{"compound": "luzonite-type In0.25Ga0.75P", "space_group": "P-43m", "method": "WC", "remark": "doubtful: it includes the strain energy of another functional's geometry", "energy relative to the composition-weighted average of InP and GaP in their F-43m forms [meV per atom]": 20.94}